DFT results

Calculations on the reaction Si-O + HF → Si-F + H-O of one molecule with one Si-O bond in low-density amorphous SiO2 (one bond selected for low ETS, r = 1.61 Å, CN(attacked Si) = 4 O, CN(leaving O) = 2 Si, θ(Si–O–Si) = 125°) with PBE0-D3(BJ) on r2SCAN+rVV10 geometries (remark: the glass is a bond-switching model; the highest of 2 saddles) yield a calculated gap of the cell at Γ (at the transition state) of 8.27 eV.
With HSE06 on r2SCAN+rVV10 geometries, we obtain for La-substituted AlN in the layered hexagonal phase, kept flat, with La at 8.33% cation-site occupancy (pinned to the wurtzite polymorph's (0001) surface mesh, biaxial in-plane strain of +3%, cation disorder from a single Al44La4N48 SQS) (remark: not checked against measurements) an energy relative to the wurtzite film of 260.3 meV per formula unit.
With detailed balance with unit sticking on rev-vdW-DF2, we obtain for AlBr2Cl(ads) on Al3Ta(110) with Al termination (remark: this method missed its lab check on binding energies) a log10 of the desorption rate constant in s⁻¹ (200 °C) of -7.6, a log10 of the desorption rate constant in s⁻¹ (300 °C) of -3.3 and a log10 of the desorption rate constant in s⁻¹ (400 °C) of -0.4.
Calculations on Y_Ga in ZB GaAs (zero net charge) with HSE06 (partly with r2SCAN force constants) + T-matrix (remark: not checked against measurements; from a small supercell, whose images affect the defect strongly) yield a resonant phonon-scattering frequency of 1.5 THz.
Calculations on a nearest-neighbor F_O–F_O pair in monoclinic HfO2 in P21/c, No. 14 (S = 1/2 center of charge -1 and roughly C1 symmetry, on one O site coordinated by 3 Hf at 2.08 Å on average and another by 3 Hf at 2.08 Å on average) with r2SCAN on HSE06 geometries yield a net spin on all the F atoms of 0.02 electrons, a net spin on all the Hf atoms of 0.66 electrons and a net spin on all the O atoms of 0.31 electrons.
With r2SCAN+rVV10, we obtain for the band of the skeletal bend at C bonded to four Si (mixed with the motion of the slab's own bonds; symmetric Si-C stretch of C bonded to four Si; one mode per cell) at the reacting site after the step SiH2Cl2(g) → SiHCl2* + H* (at the two atoms of one dimer (bare Si and bare C)) on clean, 2×1-reconstructed (001) face of silicon (2.4 nm² supercell) (remark: not checked against measurements; this method's intensities are noisy on Si and Ge, and weak ones by twofold or more; the product may have lower forms) an infrared intensity (per cell, field normal to the surface) of 0.2 km/mol.
With vdW-DF2, we obtain for EtOH adsorbed on Ru(0001), with a quarter layer of O in hcp hollows (2×2) (non-dissociative adsorption, θ = 0.99 nm⁻²) (remark: not checked against measurements) an adsorption energy (negative if bound) of -0.86 eV.
With DFT (r2SCAN), we obtain for a vacant O site with NH introduced, near the interface of amorphous SiO2 on amorphous InGaZnO4 (within non-crystalline InGaZnO4, 1.2 Å from interface no. 2) (remark: one site in one model; one charge is only metastable; the glass itself may hold the carrier; the same calculation in HSE06 missed its lab check) a transition level above valence band of amorphous InGaZnO4 (+1/0) of -0.44 eV.
With ωB97X-D3(BJ), we obtain for the gas-phase protolysis Ir(acac)3 + HCl → Ir(acac)2Cl + Hacac (Hacac: acetylacetone (enol), acac: acetylacetonate) a reaction entropy at 298 K and 1 bar of 62.1 J/(mol K) and a zero-point contribution to the reaction enthalpy of 8.8 kJ/mol.
Calculations on the gas-phase ion-pair formation e⁻ + Nb(O)Me2 → Nb(O)Me⁺ + CH3⁻ + e⁻ with PBE0-D3(BJ)//ωB97X-D3(BJ) (remark: not checked against measurements) yield a thermochemical threshold energy at 0 K of 10.31 eV.
With ωB97M-V//ωB97X-D3(BJ), we obtain for gaseous Re(OH)2⁺ (triplet, cation of: dihydroxorhenium) (remark: a ground state's spin is unsure) an electronic energy of the quintet relative to the triplet of 0.14 eV.
Calculations on the elementary step Si2Cl6* + * → SiCl2SiCl3* + Cl* on NiSi2(111) with Si termination with harmonic transition-state theory on r2SCAN+rVV10//rev-vdW-DF2 (remark: the same calculation in rev-vdW-DF2 missed its lab check on barriers) yield a log10 of the forward rate constant in s⁻¹ (200 °C) of 3.9, a log10 of the forward rate constant in s⁻¹ (300 °C) of 5.4, a log10 of the forward rate constant in s⁻¹ (400 °C) of 6.4, a log10 of the backward rate constant in s⁻¹ (300 °C, per site at unit coverages) of -5.0 and a log10 of the reaction probability per collision from the gas (300 °C) of -7.6.
With HISS, we obtain for a dangling bond of O3≡Si• type near the SiO2/Si0.75Ge0.25(110) interface (Si0.75Ge0.25 strained to Si) (4.3 Å into the amorphous SiO2 from interface 2, total charge +1, reaction: Si-H + H on an anion → bare Si + H2) (remark: one path at one site in one model; the same calculation in HSE06 missed its lab check) a forward barrier of 1.06 eV, a reverse barrier of 0.27 eV and a reaction energy (final less initial state) of 0.79 eV.
Calculations on a nearest-neighbor Hf_In–F_i pair in monoclinic InGaZnO4 in P2/m, No. 10 (ordered cation arrangement, most stable geometry at each charge q) with hybrid DFT (HSE06) (remark: not checked against measurements) yield a lowest principal value of the elastic dipole (positive if it expands the crystal) (charge 0) of 0.3 eV, a middle principal value of the elastic dipole (positive if it expands the crystal) (charge 0) of 5.3 eV and a highest principal value of the elastic dipole (positive if it expands the crystal) (charge 0) of 6.2 eV.
Calculations on an O vacancy (charge +1; the missing O was bonded to 4 Zn; nearest metals Zn at 1.8 Å, Zn at 1.9 Å, Zn at 2.4 Å, Zn at 3.0 Å and Zn at 3.1 Å) in amorphous ternary oxide containing gallium and zinc in a mole ratio of 1 to 5 with HSE06 on r2SCAN geometries (remark: not checked against measurements; a learned potential made the glass; this form is never the stable one in HSE06) yield a standard deviation of the whole ESR pattern from In, Ga and H hyperfine splittings of 0.3 mT, a standard deviation of the whole ESR pattern from In, Ga and H hyperfine splittings (without the nucleus that adds most) of 0.3 mT and a participation ratio of the spin (as a share of a cell of about 150 atoms) of 0.050.
Calculations on graphene-supported Al_3 cluster (most stable cluster geometry obtained, surface reaction not included) with rev-vdW-DF2 (remark: the same calculation in r2SCAN+rVV10 missed its lab check) yield a binding energy per atom against isolated adatoms (positive if bound) of 0.30 eV, an energy to detach one atom as an isolated adatom of 0.80 eV, an energy per atom relative to the bulk metal of 1.94 eV and a binding energy per atom against free atoms (positive if bound) of 1.41 eV.
Calculations on Ti-doped β-Ga2O3 (C2/m, 4.17% of Ga sites substituted, 1.6×10²¹ cm⁻³) (uncharged dopants in a regular array, each next to 6 oxygen atoms, r2SCAN lattice as before doping, mirror-only site symmetry, SOC ignored) with TASK on r2SCAN geometries (remark: not checked against measurements) yield a magnetic moment per dopant of 1 μB, a magnetic moment on Ti of 0.93 μB and a magnetic moment on Ti's neighbors of -0.10 μB.
With r2SCAN with HSE06 band edges, we obtain for interstitial Al in Si2ON2 in Cmc21 (in the growth that favours it most, with chemical potentials relative to the elements of -1.27 eV for Al) (remark: a lower state may be missing; an unsure finite-size correction; not checked against measurements) a formation energy with Fermi level at valence band top (charge +3) of -2.88 eV, a formation energy with Fermi level at valence band top (charge +2) of -0.73 eV and a formation energy with Fermi level at valence band top (charge -3) of 21.56 eV.
With optB88-vdW//r2SCAN+rVV10, we obtain for the reaction Si(nBu)(OH)3 → Si(nBu)(OH)2* + OH* (Si(nBu)(OH)3 = butyltrihydroxysilane) on clean Mo(110) surface (1.12 nm² surface unit cell) (remark: not checked against measurements) a reaction energy (from the separated reactants to the adsorbed products, with the surface annealed) of -2.30 eV.
Calculations on bulk GaAs (F-43m) in which 1.56% of the arsenic sites are occupied by carbon (impurity density 3.4×10²⁰ cm⁻³) (neutral dopants in a periodic supercell, undoped r2SCAN lattice parameters, without SOC) with TASK on r2SCAN geometries (remark: the same calculation in HSE06 missed its lab check) yield a rise of the absorption edge of 0.170 eV, an optical effective mass of the holes of 0.392 m_e and a unscreened plasma energy of 1.10 eV.
Calculations on the gas-phase dissociation SbO2F⁻ → SbO2⁻ + F with ωB97M-V//ωB97X-D3(BJ) (remark: not checked against measurements) yield a dissociation energy at 0 K of 3.59 eV.
With HSE06 on r2SCAN+rVV10 geometries, we obtain for two Sc atoms substituting for Al, paired, at the 180° domain wall on (21-30) in wurtzite AlN (IDB* wall with one kink per 2.5 unit cells, moving by kink propagation, q = 0, defect sites (0.333, 0.667, 0) and (-0.667, -0.333, 0) in the non-polar parent cell, wall area per defect 123 Å²) (remark: not checked against measurements) a binding energy to the wall (positive if they attract) of 0.059 eV and a size of its energy difference between the two domains of 0.000 eV.
With PBE0-D3(BJ)//ωB97X-D3(BJ), we obtain for the product complex of the gas-phase ligand exchange NbBr5 + Al(CH3)2Cl → NbBr4Cl + Al(CH3)2Br (singlet) (remark: not checked against measurements) an enthalpy at 298 K relative to the separated reactants of -87.4 kJ/mol.
Calculations on Mg_Si in 4H-SiC in P63mc, No. 186 (4H polytype, charge 0, spin 1, on the quasi-cubic site of Si, about Cs symmetry, nucleus: Si with 4 C at 1.85 to 1.90 Å, 3.76 Å from the atom with the most spin, mean of 2 alike) with hybrid DFT (HSE06) (remark: the isotropic part lacks core polarization) yield a principal ²⁹Si hyperfine value (smallest in size) of 11.8 MHz, a principal ²⁹Si hyperfine value (middle in size) of 14.4 MHz and a principal ²⁹Si hyperfine value (largest in size) of 15.0 MHz.